## IrNi5 (space group #12), (110) surface plane, 12.8 Å slab
GGA-PBEsol results
work function Φ: 5.00 eV

## Au3Pd4 (space group #71), (010) surface plane, 9.9 Å slab
r2SCAN+D3(BJ)-ATM results
work function Φ: 5.18 eV

## AlCu8 (space group #139), (110) surface plane, 10.8 Å slab
r²SCAN results
work function Φ: 4.45 eV

## ordered In0.6Ga0.4Te (space group #12), (100) surface plane, 10.9 Å slab
HSE results
work function Φ: 4.40 eV

## GdCu (space group Pm-3m), (110) surface, 9.7 Å film
optPBE-vdW results
work function Φ: 3.27 eV

## VCoNi2Si5 (space group Imm2), (010) surface, 7.6 Å film
r²SCAN results
work function Φ: 4.83 eV

## NiTi2, slab model of the (101) surface, slab thickness ca. 14 Å, Miller indices {310} referred to the underlying cubic lattice
HSE results
work function Φ: 3.13 eV

## AlLaPtSi2 (space group #107), (100) surface plane, 6.5 Å slab
HSE results
work function Φ: 3.93 eV

## PtSeTe (space group P21/m), (010) surface, 7.8 Å film
GGA-PBEsol results
work function Φ: 5.07 eV

## CoFe2Mn (space group #25), (110) surface plane, 7.9 Å slab
r²SCAN results
work function Φ: 4.08 eV

## Co3Fe4Ni2Pt (space group #38), (010) surface plane, 5.4 Å slab
HISS results
work function Φ: 4.29 eV

## CoPd2 (space group #12), (100) surface plane, 4.8 Å slab
HSE results
remark: doubtful
work function Φ: 4.69 eV

## Ag2AsSe3 (space group Imm2), (010) surface, 18.0 Å film
SG4 results
remark: doubtful
work function Φ: 5.10 eV

## S4V5 (space group #87), (101) surface plane, 11.8 Å slab
r²SCAN results
work function Φ: 3.80 eV

## Au5Cu3 (space group #123), (110) surface plane, 4.0 Å slab
HSE results
work function Φ: 5.06 eV

## AsBiPd (space group #198), (001) surface plane, 6.3 Å slab
SCAN+rVV10 results
work function Φ: 4.55 eV

## S2Se2TaW, atomically thin sheet
HSEsol results
remark: doubtful
work function Φ: 6.00 eV

## Al2As4Ba2Sr (space group #12), (010) surface plane, 8.3 Å slab
GGA-PBEsol results
work function Φ: 3.15 eV

## BaIr2B2 (space group I4/mmm), (101) surface, 11.1 Å film
rSCAN results
work function Φ: 4.30 eV

## BaGa (space group P63/mmc), (11-20) surface, 11.2 Å film
GGA-PBEsol results
work function Φ: 2.66 eV

## Se2Te2TiZr, bromine replacing tellurium (site 4 of 4) in a sheet, 1 of 12 replaced
r²SCAN results
work function Φ: 4.99 eV

## BaNi2Si, (100) film, about 10 Å thick
optB88-vdW results
work function Φ: 2.95 eV

## Mo2Nb3W (space group #74), (001) surface plane, 13.6 Å slab
r2SCAN+SOC results
work function Φ: 4.61 eV

## Hf2N4NbZr (space group #187), (11-20) surface plane, 7.7 Å slab
HISS results
work function Φ: 4.06 eV

## C2TaZr (space group #59), (010) surface plane, 4.6 Å slab
optB88-vdW results
work function Φ: 3.18 eV

## RuH (ruthenium monohydride) (space group #225), (110) surface plane, 11.2 Å slab
HSE results
work function Φ: 4.28 eV

## AsCuZr4 (space group #124), (101) surface plane, 8.3 Å slab
LDA results
work function Φ: 3.39 eV

## AuFePd3 (space group #15), (001) surface plane, 6.7 Å slab
HSE results
work function Φ: 4.94 eV

## Pt3Ni4 (space group R3m), (11-20) surface, 6.6 Å film
r²SCAN results
work function Φ: 4.76 eV

## Mg4GaSn (space group P4/mmm), (101) surface, 3.8 Å film
GGA-PBEsol results
work function Φ: 3.69 eV

## AgS2 (space group #69), atomically thin sheet, 3L
r2SCAN+rVV10 results
work function Φ: 5.51 eV

## NbTi (space group #129), (110) surface plane, 6.9 Å slab
OFR2 results
work function Φ: 4.51 eV